- a-InGaZnO4 model prepared by cooling at 3 K/ps, O atom (bonded to 2 In and 2 Zn; 3.64 Å from the defect) at interstitial H (charge -1; as a hydroxyl; nearest metals Zn at 2.3 Å, Zn at 2.5 Å, In at 2.6 Å, In at 2.6 Å and Ga at 3.0 Å): HSE06 on r2SCAN geometries (remark: such values missed their lab check; a learned potential made the glass; it may ionize in a larger cell; metals trap two of the electrons, and in HSE06 such forms are almost never as stable as charge +1) ¹⁷O quadrupolar coupling constant C_Q 1.90 MHz